According to optB88-vdW, a neutral indium-on-ruthenium antisite (In$_{\mathrm{Ru}}$) in Y$_{6}$RuIn$_{2}$ in P$\bar{6}$2m (54-atom supercell, elemental reference states) (remark: doubtful: it includes the strain energy of another functional's geometry) has a formation energy E$_{f}$ of 0.37 eV.
At the r²SCAN+D4 level, a neutral missing oxygen atom (v$_{\mathrm{O}}$) (site 1 of 5) in Cd$_{5}$B$_{3}$O$_{9}$F in Cm (36-atom supercell, elemental reference states) (remark: doubtful: it includes the strain energy of another functional's geometry) shows a formation energy E$_{f}$ of 4.86 eV.
According to DFT-PBEsol, a neutral missing palladium atom (v$_{\mathrm{Pd}}$) (next to 4 Mg and 8 Pd) in MgTaPd$_{6}$ in P4/mmm (32-atom supercell, elemental reference states) has a formation energy E$_{f}$ of 1.85 eV.
According to DFT-r2SCAN, a neutral Na vacancy in NaIn2GaI4 in P2/m (32-atom cell, from the pure elements) (remark: doubtful: it includes the strain energy of another functional's geometry) has a formation energy E$_{f}$ of 2.43 eV.
According to DFT-r2SCAN, neutral interstitial boron (B$_{\mathrm{i}}$) in Mg$_{3}$Ir$_{2}$RhIn$_{3}$ in P$\bar{6}$2m (27-atom supercell, elemental reference states) has a formation energy E$_{f}$ of -0.80 eV.
At the DFT-r2SCAN level, a neutral Pd vacancy in Pd4Zn2SnGe in P4/mmm (32-atom cell, from the pure elements) shows a formation energy E$_{f}$ of 0.94 eV.
At the SevenNet-l3i5 (machine-learned potential) level, a neutral tungsten-on-molybdenum antisite (W$_{\mathrm{Mo}}$) (site 1 of 4) in ordered W$_{0.375}$Mo$_{0.625}$ in P4mm (supercell size: 32 atoms, chemical potential limit: W-rich) shows a formation energy E$_{f}$ of -0.13 eV.
At the r²SCAN+SOC level, neutral interstitial copper (Cu$_{\mathrm{i}}$) in BaSrGa$_{4}$O$_{8}$ in P$\bar{3}$1m (42-atom supercell, elemental reference states) (remark: doubtful: it includes the strain energy of another functional's geometry) shows a formation energy E$_{f}$ of 3.78 eV.